Within SevenNet-l3i5+D3(BJ) (machine-learned potential), rhombohedral SbScSe2Te (R3m) is found to have a G_Hill of 15.37 GPa, a Young's modulus E in the Hill approximation of 40.63 GPa, a stiffness matrix element C11 of 64.01 GPa, a stiffness matrix element C12 of 26.39 GPa, a stiffness matrix element C13 of 28.61 GPa and a stiffness matrix element C33 of 49.57 GPa.